Calculated properties

[rVV10] TlHI2 (space group C2/c) (remark: doubtful): electron band mass = 0.40 m_e